Computed values

Calculations on gaseous chd (name: 1,3-cyclohexadiene) with G0W0@ωB97X-D3(BJ)//ωB97X-D3(BJ) (remark: not checked against measurements) yield an E_B of occupied level 13 (numbered from the HOMO, degenerate levels grouped) of 20.3 eV, an E_B of occupied level 14 (numbered from the HOMO, degenerate levels grouped) of 23.6 eV and an E_B of occupied level 15 (numbered from the HOMO, degenerate levels grouped) of 26.2 eV. Calculations on gaseous MoCl2(OH) (name: dichloro(hydroxo)molybdenum) with G0W0@ωB97X-D3(BJ)//ωB97X-D3(BJ) (remark: not checked against measurements) yield an E_B of occupied level 13 (numbered from the HOMO, degenerate levels grouped) of 13.9 eV, an E_B of occupied level 14 (numbered from the HOMO, degenerate levels grouped) of 14.0 eV, an E_B of occupied level 15 (numbered from the HOMO, degenerate levels grouped) of 17.7 eV, an E_B of occupied level 16 (numbered from the HOMO, degenerate levels grouped) of 24.6 eV and an E_B of occupied level 17 (numbered from the HOMO, degenerate levels grouped) of 31.3 eV. Calculations on gaseous IrH(chd) (name: (1,3-cyclohexadiene)hydridoiridium) with G0W0@ωB97X-D3(BJ)//ωB97X-D3(BJ) (remark: not checked against measurements) yield an E_B of occupied level 13 (numbered from the HOMO, degenerate levels grouped) of 15.8 eV, an E_B of occupied level 14 (numbered from the HOMO, degenerate levels grouped) of 16.8 eV, an E_B of occupied level 15 (numbered from the HOMO, degenerate levels grouped) of 17.6 eV, an E_B of occupied level 16 (numbered from the HOMO, degenerate levels grouped) of 20.0 eV, an E_B of occupied level 17 (numbered from the HOMO, degenerate levels grouped) of 23.5 eV and an E_B of occupied level 18 (numbered from the HOMO, degenerate levels grouped) of 24.1 eV. Calculations on gaseous BH(NEtMe) (name: (ethylmethylamido)hydridoboron) with G0W0@ωB97X-D3(BJ)//ωB97X-D3(BJ) (remark: not checked against measurements) yield an E_B of occupied level 13 (numbered from the HOMO, degenerate levels grouped) of 17.5 eV, an E_B of occupied level 14 (numbered from the HOMO, degenerate levels grouped) of 20.4 eV, an E_B of occupied level 15 (numbered from the HOMO, degenerate levels grouped) of 22.5 eV, an E_B of occupied level 16 (numbered from the HOMO, degenerate levels grouped) of 24.4 eV and an E_B of occupied level 17 (numbered from the HOMO, degenerate levels grouped) of 28.4 eV. With G0W0@ωB97X-D3(BJ)//ωB97X-D3(BJ), we obtain for gaseous SiF3(NEtMe) (name: (ethylmethylamino)trifluorosilane) an E_B of occupied level 13 (numbered from the HOMO, degenerate levels grouped) of 18.0 eV and an E_B of occupied level 14 (numbered from the HOMO, degenerate levels grouped) of 19.6 eV. With G0W0@ωB97X-D3(BJ)//ωB97X-D3(BJ), we obtain for gaseous Ga(OiPr)2 (name: diisopropoxogallium) (remark: not checked against measurements) an E_B of occupied level 13 (numbered from the HOMO, degenerate levels grouped) of 15.2 eV, an E_B of occupied level 14 (numbered from the HOMO, degenerate levels grouped) of 15.8 eV, an E_B of occupied level 15 (numbered from the HOMO, degenerate levels grouped) of 16.1 eV, an E_B of occupied level 16 (numbered from the HOMO, degenerate levels grouped) of 19.1 eV, an E_B of occupied level 17 (numbered from the HOMO, degenerate levels grouped) of 19.5 eV and an E_B of occupied level 18 (numbered from the HOMO, degenerate levels grouped) of 22.5 eV. Calculations on gaseous LaCl2(NEtMe) (name: dichloro(ethylmethylamido)lanthanum) with G0W0@ωB97X-D3(BJ)//ωB97X-D3(BJ) (remark: not checked against measurements) yield an E_B of occupied level 13 (numbered from the HOMO, degenerate levels grouped) of 15.9 eV, an E_B of occupied level 14 (numbered from the HOMO, degenerate levels grouped) of 16.2 eV, an E_B of occupied level 15 (numbered from the HOMO, degenerate levels grouped) of 19.4 eV, an E_B of occupied level 16 (numbered from the HOMO, degenerate levels grouped) of 21.6 eV, an E_B of occupied level 17 (numbered from the HOMO, degenerate levels grouped) of 22.9 eV and an E_B of occupied level 18 (numbered from the HOMO, degenerate levels grouped) of 24.2 eV. With G0W0@ωB97X-D3(BJ)//ωB97X-D3(BJ), we obtain for gaseous NFCl (name: chlorofluoronitrogen) (remark: not checked against measurements) an E_B of occupied level 13 (numbered from the HOMO, degenerate levels grouped) of 24.2 eV, an E_B of occupied level 14 (numbered from the HOMO, degenerate levels grouped) of 29.1 eV, an E_B of occupied level 15 (numbered from the HOMO, degenerate levels grouped) of 29.6 eV and an E_B of occupied level 16 (numbered from the HOMO, degenerate levels grouped) of 39.7 eV. Calculations on gaseous FeBr(CO)3 (name: bromotricarbonyliron) with G0W0@ωB97X-D3(BJ)//ωB97X-D3(BJ) (remark: not checked against measurements; a ground state's spin is unsure) yield an E_B of occupied level 13 (numbered from the HOMO, degenerate levels grouped) of 15.3 eV, an E_B of occupied level 14 (numbered from the HOMO, degenerate levels grouped) of 15.5 eV, an E_B of occupied level 15 (numbered from the HOMO, degenerate levels grouped) of 16.5 eV, an E_B of occupied level 16 (numbered from the HOMO, degenerate levels grouped) of 16.9 eV, an E_B of occupied level 17 (numbered from the HOMO, degenerate levels grouped) of 17.3 eV and an E_B of occupied level 18 (numbered from the HOMO, degenerate levels grouped) of 19.7 eV. With G0W0@ωB97X-D3(BJ)//ωB97X-D3(BJ), we obtain for gaseous CrO2(NEtMe)2 (name: bis(ethylmethylamido)dioxochromium) (remark: not checked against measurements) an E_B of occupied level 13 (numbered from the HOMO, degenerate levels grouped) of 13.9 eV, an E_B of occupied level 14 (numbered from the HOMO, degenerate levels grouped) of 14.2 eV, an E_B of occupied level 15 (numbered from the HOMO, degenerate levels grouped) of 15.2 eV, an E_B of occupied level 16 (numbered from the HOMO, degenerate levels grouped) of 15.2 eV, an E_B of occupied level 17 (numbered from the HOMO, degenerate levels grouped) of 16.0 eV and an E_B of occupied level 18 (numbered from the HOMO, degenerate levels grouped) of 16.5 eV. With G0W0@ωB97X-D3(BJ)//ωB97X-D3(BJ), we obtain for gaseous NbCl5(PH3) (name: pentachloro(phosphine)niobium) (remark: not checked against measurements) an E_B of occupied level 13 (numbered from the HOMO, degenerate levels grouped) of 25.2 eV. With G0W0@ωB97X-D3(BJ)//ωB97X-D3(BJ), we obtain for gaseous Ru(CO)4(NMe3) (name: tetracarbonyl(trimethylamine)ruthenium) (remark: not checked against measurements) an E_B of occupied level 13 (numbered from the HOMO, degenerate levels grouped) of 18.3 eV, an E_B of occupied level 14 (numbered from the HOMO, degenerate levels grouped) of 18.7 eV, an E_B of occupied level 15 (numbered from the HOMO, degenerate levels grouped) of 20.9 eV, an E_B of occupied level 16 (numbered from the HOMO, degenerate levels grouped) of 23.8 eV, an E_B of occupied level 17 (numbered from the HOMO, degenerate levels grouped) of 29.8 eV and an E_B of occupied level 18 (numbered from the HOMO, degenerate levels grouped) of 34.1 eV. With G0W0@ωB97X-D3(BJ)//ωB97X-D3(BJ), we obtain for gaseous SnH(NH2)2 (name: diamidohydridotin) (remark: not checked against measurements) an E_B of occupied level 13 (numbered from the HOMO, degenerate levels grouped) of 25.9 eV and an E_B of occupied level 14 (numbered from the HOMO, degenerate levels grouped) of 26.3 eV. Calculations on gaseous Mo(NtBu)H (name: (tert-butylimido)hydridomolybdenum) with G0W0@ωB97X-D3(BJ)//ωB97X-D3(BJ) (remark: not checked against measurements) yield an E_B of occupied level 13 (numbered from the HOMO, degenerate levels grouped) of 14.0 eV, an E_B of occupied level 14 (numbered from the HOMO, degenerate levels grouped) of 15.3 eV, an E_B of occupied level 15 (numbered from the HOMO, degenerate levels grouped) of 15.5 eV, an E_B of occupied level 16 (numbered from the HOMO, degenerate levels grouped) of 17.7 eV, an E_B of occupied level 17 (numbered from the HOMO, degenerate levels grouped) of 22.4 eV and an E_B of occupied level 18 (numbered from the HOMO, degenerate levels grouped) of 22.9 eV. With G0W0@ωB97X-D3(BJ)//ωB97X-D3(BJ), we obtain for gaseous MoCl4(NEt2) (name: tetrachloro(diethylamido)molybdenum) (remark: not checked against measurements) an E_B of occupied level 13 (numbered from the HOMO, degenerate levels grouped) of 13.2 eV, an E_B of occupied level 14 (numbered from the HOMO, degenerate levels grouped) of 13.6 eV, an E_B of occupied level 15 (numbered from the HOMO, degenerate levels grouped) of 13.6 eV, an E_B of occupied level 16 (numbered from the HOMO, degenerate levels grouped) of 13.8 eV, an E_B of occupied level 17 (numbered from the HOMO, degenerate levels grouped) of 14.1 eV and an E_B of occupied level 18 (numbered from the HOMO, degenerate levels grouped) of 14.3 eV. With G0W0@ωB97X-D3(BJ)//ωB97X-D3(BJ), we obtain for gaseous Si(allyl)F3 (name: (allyl)trifluorosilane) an E_B of occupied level 13 (numbered from the HOMO, degenerate levels grouped) of 19.4 eV and an E_B of occupied level 14 (numbered from the HOMO, degenerate levels grouped) of 20.0 eV. With G0W0@ωB97X-D3(BJ)//ωB97X-D3(BJ), we obtain for gaseous MoO2MeCl (name: chloro(methyl)dioxomolybdenum) (remark: not checked against measurements) an E_B of occupied level 13 (numbered from the HOMO, degenerate levels grouped) of 22.9 eV, an E_B of occupied level 14 (numbered from the HOMO, degenerate levels grouped) of 25.1 eV and an E_B of occupied level 15 (numbered from the HOMO, degenerate levels grouped) of 28.5 eV. Calculations on gaseous Ta(tBu)Cl4 (name: (tert-butyl)tetrachlorotantalum) with G0W0@ωB97X-D3(BJ)//ωB97X-D3(BJ) (remark: not checked against measurements) yield an E_B of occupied level 13 (numbered from the HOMO, degenerate levels grouped) of 16.3 eV, an E_B of occupied level 14 (numbered from the HOMO, degenerate levels grouped) of 18.6 eV, an E_B of occupied level 15 (numbered from the HOMO, degenerate levels grouped) of 22.8 eV, an E_B of occupied level 16 (numbered from the HOMO, degenerate levels grouped) of 24.5 eV, an E_B of occupied level 17 (numbered from the HOMO, degenerate levels grouped) of 25.5 eV and an E_B of occupied level 18 (numbered from the HOMO, degenerate levels grouped) of 25.7 eV. With G0W0@ωB97X-D3(BJ)//ωB97X-D3(BJ), we obtain for gaseous c-C4H2F6 (name: 1,1,2,2,3,3-hexafluorocyclobutane) (remark: not checked against measurements) an E_B of occupied level 13 (numbered from the HOMO, degenerate levels grouped) of 20.3 eV, an E_B of occupied level 14 (numbered from the HOMO, degenerate levels grouped) of 20.8 eV, an E_B of occupied level 15 (numbered from the HOMO, degenerate levels grouped) of 21.8 eV, an E_B of occupied level 16 (numbered from the HOMO, degenerate levels grouped) of 23.6 eV, an E_B of occupied level 17 (numbered from the HOMO, degenerate levels grouped) of 24.0 eV and an E_B of occupied level 18 (numbered from the HOMO, degenerate levels grouped) of 28.5 eV. With G0W0@ωB97X-D3(BJ)//ωB97X-D3(BJ), we obtain for gaseous WCl5(NEt2) (name: pentachloro(diethylamido)tungsten) (remark: not checked against measurements) an E_B of occupied level 13 (numbered from the HOMO, degenerate levels grouped) of 14.4 eV, an E_B of occupied level 14 (numbered from the HOMO, degenerate levels grouped) of 14.4 eV, an E_B of occupied level 15 (numbered from the HOMO, degenerate levels grouped) of 14.7 eV, an E_B of occupied level 16 (numbered from the HOMO, degenerate levels grouped) of 15.4 eV, an E_B of occupied level 17 (numbered from the HOMO, degenerate levels grouped) of 15.4 eV and an E_B of occupied level 18 (numbered from the HOMO, degenerate levels grouped) of 17.1 eV. With G0W0@ωB97X-D3(BJ)//ωB97X-D3(BJ), we obtain for gaseous BCl2(NMe2) (name: dichloro(dimethylamino)borane) an E_B of occupied level 13 (numbered from the HOMO, degenerate levels grouped) of 17.8 eV. Calculations on gaseous Si(OH)(OtBu)3 (name: tris(tert-butoxy)(hydroxy)silane) with G0W0@ωB97X-D3(BJ)//ωB97X-D3(BJ) yield an E_B of occupied level 13 (numbered from the HOMO, degenerate levels grouped) of 14.2 eV, an E_B of occupied level 14 (numbered from the HOMO, degenerate levels grouped) of 15.3 eV, an E_B of occupied level 15 (numbered from the HOMO, degenerate levels grouped) of 15.6 eV, an E_B of occupied level 16 (numbered from the HOMO, degenerate levels grouped) of 16.1 eV, an E_B of occupied level 17 (numbered from the HOMO, degenerate levels grouped) of 16.6 eV and an E_B of occupied level 18 (numbered from the HOMO, degenerate levels grouped) of 17.7 eV. With G0W0@ωB97X-D3(BJ)//ωB97X-D3(BJ), we obtain for gaseous YH(NEtMe)2 (name: bis(ethylmethylamido)hydridoyttrium) (remark: not checked against measurements) an E_B of occupied level 13 (numbered from the HOMO, degenerate levels grouped) of 14.9 eV, an E_B of occupied level 14 (numbered from the HOMO, degenerate levels grouped) of 15.4 eV, an E_B of occupied level 15 (numbered from the HOMO, degenerate levels grouped) of 15.8 eV, an E_B of occupied level 16 (numbered from the HOMO, degenerate levels grouped) of 18.9 eV, an E_B of occupied level 17 (numbered from the HOMO, degenerate levels grouped) of 19.1 eV and an E_B of occupied level 18 (numbered from the HOMO, degenerate levels grouped) of 21.3 eV. Calculations on gaseous Ge(CH2SiMe3)Cl3 (name: trichloro(trimethylsilylmethyl)germane) with G0W0@ωB97X-D3(BJ)//ωB97X-D3(BJ) yield an E_B of occupied level 13 (numbered from the HOMO, degenerate levels grouped) of 16.1 eV and an E_B of occupied level 14 (numbered from the HOMO, degenerate levels grouped) of 17.7 eV.